Computed values

Crystal; Space group; Theory; Crystallographic density Dx [g/cc]; Decomposition energy ΔEd (compound minus competing phases) [meV per atom]; E_coh [eV per atom]
F6TaTl; No. 132; r2SCAN; 5.63; 10; 5.11
Mn4Se2Sn; No. 139; r2SCAN; 5.09; 99; 3.49